Computed values

HSE06 run on Mg4RhCu intermetallic in I422 finished: volume per atom = 18 Å3/atom
GFN1-xTB (tight binding) run on Ti6O in P-31m, +1% uniaxial strain along [11-20] (remark: without LO-TO splitting) finished: ω_max(Γ) = 315 cm^-1
LDA run on NbPd intermetallic in P4/nmm finished: volume per atom = 16 Å3/atom
LDA run on lithium indium telluride in P-3m1, +1.5% [11-20] uniaxial strain, lateral dimensions fixed finished: lowest q = 0 optical phonon frequency ν_opt (minus sign if imaginary) = 88.08 cm^-1